Computed values

Ta2TiO6 (P42/mnm), (001) surface, 17.8 Å film by GGA-PBEsol → specific surface energy 1.49 J/m²
Ta2NbSiC4 (P3m1), (11-20) surface, 6.6 Å film by HSE (remark: doubtful: it includes the strain energy of another functional's geometry) → specific surface energy 1.98 J/m²
Al$_{2}$GeSe (No. 122), (110) surface, 8.1 Å film by DFT-LDA (remark: doubtful: it includes the strain energy of another functional's geometry) → specific surface energy 0.77 J/m²
Y$_{2}$CoMnO$_{6}$ (No. 14), (010) surface, 8.3 Å film by PET-OMat-S (machine-learned potential) → specific surface energy 1.16 J/m²
K$_{2}$HgCl$_{4}$ (No. 12), (010) surface, 4.2 Å film by r²SCAN → specific surface energy 0.13 J/m²
PbSn5Te6 (C2/m), (010) surface, 6.7 Å film by HSE (remark: doubtful: it includes the strain energy of another functional's geometry) → specific surface energy 0.46 J/m²
PtTe (P42/mmc), (101) surface, 3.4 Å film by optB88-vdW (remark: doubtful: it includes the strain energy of another functional's geometry) → specific surface energy 0.80 J/m²
La$_{3}$CuO$_{6}$ (No. 10), (110) surface, 12.6 Å film by r²SCAN → specific surface energy 0.79 J/m²
BaPd$_{2}$GaSb (No. 129), (100) surface, 9.3 Å film by DFT-LDA (remark: doubtful: it includes the strain energy of another functional's geometry) → specific surface energy 1.01 J/m²
CoGa$_{2}$Al$_{6}$ (No. 71), (100) surface, 8.2 Å film by MACE-MPA-0 (machine-learned potential) → specific surface energy 1.03 J/m²
Y$_{2}$Sc$_{5}$N$_{7}$ (No. 12), (001) surface, 14.3 Å film by HISS+SOC (remark: doubtful: it includes the strain energy of another functional's geometry) → specific surface energy 1.97 J/m²
VNi$_{2}$Al (No. 123), (110) surface, 7.5 Å film by DFT-LDA (remark: doubtful: it includes the strain energy of another functional's geometry) → specific surface energy 2.43 J/m²
Pd$_{2}$Ni (No. 71), (110) surface, 10.8 Å film by HSE (remark: doubtful: it includes the strain energy of another functional's geometry) → specific surface energy 1.00 J/m²
TiCoAl$_{4}$ (No. 38), (010) surface, 3.9 Å film by HSE (remark: doubtful: it includes the strain energy of another functional's geometry) → specific surface energy 1.58 J/m²
Ta$_{3}$Te$_{4}$ (No. 176), (0001) surface, 8.9 Å film by MACE-MPA-0 (machine-learned potential) → specific surface energy 0.52 J/m²
Sc$_{5}$Rh$_{4}$Sn (No. 123), (110) surface, 8.9 Å film by r2SCAN+D3(BJ) (remark: doubtful: it includes the strain energy of another functional's geometry) → specific surface energy 1.87 J/m²
Zr2ZnC (Cmcm), (001) surface, 9.1 Å film by GGA-PBEsol → specific surface energy 1.78 J/m²
Ta4Rh5 (I4/mmm), (100) surface, 12.6 Å film by r²SCAN → specific surface energy 2.78 J/m²
Ir$_{3}$Cu$_{2}$ (No. 166), (10-11) surface, 9.2 Å film by MACE-MPA-0 (machine-learned potential) → specific surface energy 2.26 J/m²
PbZrO$_{3}$ (No. 14), (110) surface, 8.7 Å film by MACE-MPA-0 (machine-learned potential) → specific surface energy 0.71 J/m²
Zr2RuGa3 (P63/mmc), (10-10) surface, 13.5 Å film by PET-OMat-S (machine-learned potential) → specific surface energy 1.37 J/m²
Y$_{4}$AuCu$_{2}$Zn (No. 166), (10-10) surface, 7.1 Å film by r2SCAN+SOC (remark: doubtful: it includes the strain energy of another functional's geometry) → specific surface energy 1.27 J/m²
Co$_{2}$Ge$_{3}$ (No. 15), (010) surface, 9.9 Å film by r²SCAN → specific surface energy 1.13 J/m²
Mg$_{2}$Sn$_{2}$GeO$_{8}$ (No. 12), (100) surface, 15.0 Å film by MACE-MPA-0 (machine-learned potential) → specific surface energy 0.76 J/m²
Ca$_{4}$PtAu (No. 15), (001) surface, 10.9 Å film by SevenNet-0 (machine-learned potential) → specific surface energy 0.42 J/m²
Cr$_{2}$ZrS$_{4}$ (No. 12), (001) surface, 5.4 Å film by DFT-LDA (remark: doubtful: it includes the strain energy of another functional's geometry) → specific surface energy 0.51 J/m²
Mg2PdBi (P4/mmm), (110) surface, 4.6 Å film by MS-PBEl (remark: doubtful: it includes the strain energy of another functional's geometry) → specific surface energy 0.72 J/m²
MgRh$_{2}$Bi$_{4}$ (No. 166), (10-11) surface, 7.7 Å film by MACE-MPA-0 (machine-learned potential) → specific surface energy 0.50 J/m²
Sc$_{2}$MnRh$_{3}$ (No. 65), (100) surface, 6.5 Å film by HSEsol (remark: doubtful: it includes the strain energy of another functional's geometry) → specific surface energy 2.05 J/m²
Mg$_{2}$ZnO$_{3}$ (No. 36), (100) surface, 14.7 Å film by SCAN (remark: doubtful: it includes the strain energy of another functional's geometry) → specific surface energy 1.57 J/m²
Ti$_{3}$Mo$_{2}$ (No. 166), (0001) surface, 18.3 Å film by rVV10 (remark: doubtful: it includes the strain energy of another functional's geometry) → specific surface energy 2.45 J/m²
Rb$_{2}$AgRhCl$_{6}$ (No. 225), (110) surface, 14.0 Å film by vdW-DF (remark: doubtful: it includes the strain energy of another functional's geometry) → specific surface energy 0.37 J/m²